{"formula": "O vacancy near the amorphous SiO₂/amorphous InGaZnO₄ interface", "case": "depth in a-InGaZnO₄ = 3.3 Å, relative to interface 1", "xc": "HISS", "remark": "one site in one model; a metastable level in HSE06; the glass itself may hold the carrier; includes a wider rearrangement of the stack; the same calculation in HSE06 missed its lab check", "transition level above valence band of amorphous InGaZnO4 (+1/0) [eV]": 3.16}
{"formula": "O vacancy decorated with NH near the interface of amorphous Al₂O₃ on amorphous InGaZnO₄", "case": "depth in a-Al₂O₃ = 0.6 Å, relative to interface 1", "xc": "TASK", "remark": "one site in one model; the glass itself may hold the carrier; the passivant doesn't stay bonded at the defect; the same calculation in HSE06 missed its lab check", "transition level above valence band of amorphous InGaZnO4 (+1/0) [eV]": 0.59}